Calculated properties

| Crystal | Symmetry | measured | Functional | Remark | Result |
|---|---|---|---|---|---|
| O | R-3 | - | r2SCAN+D4 | - | theoretical lowest direct bandgap 4.57 eV |
| Tl3TaSe6 | P1 | - | DFT (r2SCAN) | - | theoretical lowest direct bandgap 1.22 eV |
| Cs4Rb3Ni2F11 | I4/mmm | - | DFT (r2SCAN) | - | theoretical lowest direct bandgap 3.21 eV |
| KNaCu2Te2 | P-3m1 | - | hybrid DFT (HSE06) | - | theoretical lowest direct bandgap 1.73 eV |
| WCl5 | C2/m | - | DFT (r2SCAN) | - | theoretical lowest direct bandgap 0.48 eV |
| CsNa2BP2 | I4/mmm | - | hybrid DFT (HSE06) | - | theoretical lowest direct bandgap 2.85 eV |
| BiB2AsO6 | P1 | - | hybrid DFT (HSE06) | - | theoretical lowest direct bandgap 4.59 eV; theoretical band gap with SOC 3.99 eV; mass density 5.02 g/cm3; energy relative to competing phases 44 meV/atom |
| CsInSe2 | I4/mcm | - | r2SCANh | - | theoretical lowest direct bandgap 2.82 eV; mass density 4.98 g/cm3 |
| PbIBr | Pnma | - | hybrid DFT (HSE06) | - | theoretical lowest direct bandgap 3.45 eV |
| La2Al3I12Cl3 | R32 | - | DFT (r2SCAN) | - | theoretical lowest direct bandgap 3.07 eV |
| NaLi2PS4 | P-42m | - | hybrid DFT (HSE06) | - | theoretical lowest direct bandgap 4.40 eV; mass density 1.33 g/cm3; energy relative to competing phases 6 meV/atom |
| MgAuCl3 | Pnma | - | hybrid DFT (HSE06) | - | theoretical lowest direct bandgap 4.07 eV |
| 2H-YCuO2 | - | - | hybrid DFT (HSE06) | - | theoretical lowest direct bandgap 4.06 eV |
| inverse spinel NiAl2O4 | Imma | - | r2SCAN+U | - | theoretical lowest direct bandgap 4.04 eV |
| Na2DyScSe4 | R-3m | - | DFT (LDA) | 4f levels left out | theoretical lowest direct bandgap 1.88 eV |
| RbYO2 | R-3m | - | hybrid DFT (HSE06) | - | theoretical lowest direct bandgap 5.33 eV; mass density 5.02 g/cm3; energy relative to competing phases -96 meV/atom |
| AgAuGa2O4 | R-3m | - | hybrid DFT (HSE06) | - | theoretical lowest direct bandgap 2.64 eV; mass density 8.76 g/cm3; energy relative to competing phases 16 meV/atom |
| KBe2AsSe | I4mm | - | hybrid DFT (HSE06) | - | theoretical lowest direct bandgap 2.67 eV |
| Ac2ZrSeS4 | Pmc21 | - | hybrid DFT (HSE06) | - | theoretical lowest direct bandgap 0.96 eV |
| NaMnO2 | Pnnm | - | r2SCAN+U+rVV10 | - | theoretical lowest direct bandgap 3.04 eV |
| HoO(OH) | P21/m | - | hybrid DFT (HSE06) | 4f levels left out | theoretical lowest direct bandgap 5.90 eV |
| LiLaSe2 | R-3m | - | hybrid DFT (HSE06) | - | theoretical lowest direct bandgap 3.26 eV |
| TlY2Cl7 | Cm | TlY2Cl7 (phase not stated): density = 3.77 g/cm³ (single crystal, 5% Ce-doped) | hybrid DFT (HSE06) | - | theoretical lowest direct bandgap 5.24 eV; mass density 3.42 g/cm3 |
| MnVO4 | Imma | - | r2SCAN+U | - | theoretical lowest direct bandgap 1.66 eV |
| GaCl3 | C2/m | - | hybrid DFT (HSE06) | - | theoretical lowest direct bandgap 5.65 eV |
| AgInI2 | I4/mcm | - | hybrid DFT (HSE06) | - | theoretical lowest direct bandgap 1.09 eV |
| monoclinic YO(OH) | - | - | DFT (r2SCAN) | - | theoretical lowest direct bandgap 4.84 eV |
| SrHgSnS4 | Ama2 | - | hybrid DFT (HSE06) | - | theoretical lowest direct bandgap 2.94 eV |
| KAuBr4 | P21/c | - | hybrid DFT (HSE06) | - | theoretical lowest direct bandgap 2.44 eV |
| LiMnVF6 | P42nm | - | DFT (r2SCAN) | - | theoretical lowest direct bandgap 1.12 eV |
| Mg(OH)2 | Pmn21 | - | hybrid DFT (HSE06) | - | theoretical lowest direct bandgap 5.89 eV |
| anti-Ruddlesden–Popper Ca4As2O | I4/mmm | - | DFT (PBE) | - | theoretical lowest direct bandgap 1.43 eV |